{"formula": "CsCoF3", "sg": "P63/mmc", "case": "(11-20) surface, 12.5 Å film", "xc": "r2SCAN+rVV10", "net magnetic moment [μB per atom]": 0.60}
{"formula": "Ni3Fe2Mn", "sg": "#129", "case": "(100) surface plane, film thickness 7.0 Å", "xc": "DFT (LDA)", "net magnetic moment [μB per atom]": 1.76}
{"formula": "V2NiPt3Si6", "sg": "Fmm2", "xc": "DFT-PBEsol", "net magnetic moment [μB per atom]": 0.12}
{"formula": "NiKCs2F6", "sg": "#225", "xc": "WC", "net magnetic moment [μB per atom]": 0.10}
{"formula": "Co6BSnPb", "sg": "#216", "xc": "DFT-PBEsol", "net magnetic moment [μB per atom]": 0.31}
{"formula": "Ni7Cu2", "sg": "P-62m", "xc": "DFT (r2SCAN)", "net magnetic moment [μB per atom]": 0.50}
{"formula": "MnFe2Co8Ni", "sg": "Cmm2", "case": "(010) surface, 10.5 Å film", "xc": "hybrid DFT (HSE06)", "net magnetic moment [μB per atom]": 2.17}
{"formula": "Al2CoFe4", "sg": "#166", "case": "(0001) surface plane, film thickness 5.8 Å", "xc": "PBEsol+SOC", "net magnetic moment [μB per atom]": 1.26}
{"formula": "V2Y2O7", "sg": "#12", "xc": "DFT (r2SCAN)", "net magnetic moment [μB per atom]": 0.18}
{"formula": "AlFe3", "sg": "#71", "xc": "DFT (r2SCAN)", "remark": "doubtful: it relaxed to a cell whose proportions differ from the given one's by over 8%", "net magnetic moment [μB per atom]": 1.85, "experimental value": "AlFe3 (Fm-3m): saturation moment per atom 1.3 μB"}
{"formula": "KH2NiPO5", "sg": "#31", "xc": "hybrid DFT (HSE06)", "net magnetic moment [μB per atom]": 0.20}
{"formula": "FeMnAs", "sg": "#216", "case": "(110) surface plane, film thickness 9.6 Å", "xc": "DFT (LDA)", "remark": "doubtful", "net magnetic moment [μB per atom]": 0.58}
{"formula": "RuSr2LiO6", "sg": "#87", "xc": "DFT (LDA)", "net magnetic moment [μB per atom]": 0.00}
{"formula": "Cd2Ho", "sg": "#191", "case": "(11-20) surface plane, film thickness 9.8 Å", "xc": "DFT-PBEsol", "net magnetic moment [μB per atom]": 1.21}
{"formula": "ScTi2Co3", "sg": "P4/mmm", "case": "(101) surface, 11.3 Å film", "xc": "vdW-DF2", "remark": "doubtful: the cells may be in different spin or electronic states, so their differences needn't come from the stated change", "net magnetic moment [μB per atom]": 0.04}
{"formula": "VTiO4", "sg": "#12", "case": "(001) surface plane, film thickness 12.3 Å", "xc": "DFT-PBEsol", "net magnetic moment [μB per atom]": 0.17}